We ran r2SCAN on the TiH2/ZnO(0001) contact and found that its interface energy is -2.48 J/m².
When the Mg2La/GaN(000-1) contact is calculated with r2SCAN, the interface energy is -0.33 J/m².
When the Pt/SiGe(001) contact is calculated with r2SCAN, the interface energy is -4.13 J/m².
We ran r2SCAN on the TiSb/β-Ga2O3(001) contact and found that its interface energy is -1.95 J/m².